formula; space group; case; method; result
LaNb3O6; P6322; -; DFT-r2SCAN; "density ρ 6.25 g cm⁻³; E_hull (compound itself excluded from the hull) -45 meV/atom; cohesive energy per atom 7.01 eV/atom"
Pt2ZnAl; I4/mmm; -; r²SCAN+rVV10; "density ρ 14.24 g cm⁻³; E_hull (compound itself excluded from the hull) 26 meV/atom; cohesive energy per atom 5.26 eV/atom; electronic DOS g(EF) 0.20 per eV per atom"
orthorhombic ErAu3; Pmmn; -; DFT-r2SCAN; "density ρ 16.32 g cm⁻³; E_hull (compound itself excluded from the hull) -19 meV/atom; electronic DOS g(EF) 0.31 per eV per atom"
1T-vanadium diselenide; P-3m1; spin-unpolarized; r²SCAN+rVV10; "density ρ 5.81 g cm⁻³; cohesive energy per atom 4.24 eV/atom; electronic DOS g(EF) 0.872 per eV per atom"